{"formula": "MnInSn", "sg": "P4/mbm", "xc": "BEEF-vdW", "remark": "doubtful: it includes the strain energy of another functional's geometry", "formation energy [eV/atom]": 0.1}
{"formula": "Al5P2As2Sb", "sg": "R3m", "xc": "r2SCAN meta-GGA", "formation energy [eV/atom]": -0.6}
{"formula": "MoRh3Zn2 intermetallic", "sg": "P4/mmm", "xc": "r2SCAN+rVV10", "formation energy [eV/atom]": -0.4}
{"formula": "Zr4CoAg", "sg": "P4/mmm", "xc": "DFT (PBEsol)", "formation energy [eV/atom]": -0.2}
{"formula": "Hf2TiN2O3", "sg": "Amm2", "xc": "r2SCAN meta-GGA", "formation energy [eV/atom]": -2.9}
{"formula": "LaPtAs", "sg": "I41md", "xc": "DFT-LDA", "remark": "doubtful: it includes the strain energy of another functional's geometry", "formation energy [eV/atom]": -1.3}
{"formula": "Ta5Mo3", "sg": "P4/mmm", "xc": "HSE06 hybrid DFT", "remark": "doubtful: it includes the strain energy of another functional's geometry", "formation energy [eV/atom]": -0.2}
{"formula": "Al3N2P", "sg": "Cmc21", "xc": "MACE-MPA-0 (machine-learned potential)", "formation energy [eV/atom]": -1.1}
{"formula": "MnRu5 intermetallic", "sg": "Amm2", "xc": "SevenNet-l3i5 (machine-learned potential)", "formation energy [eV/atom]": 0.0}
{"formula": "In2HfSiO7", "sg": "Cm", "xc": "HSE06 hybrid DFT", "formation energy [eV/atom]": -2.5}
{"formula": "Hf3Zr2SSe9", "sg": "Cm", "xc": "rVV10", "formation energy [eV/atom]": -1.3}
{"formula": "Cs2P3 (cesium phosphide)", "sg": "Fmmm", "xc": "vdW-DF3-opt1", "formation energy [eV/atom]": -0.5}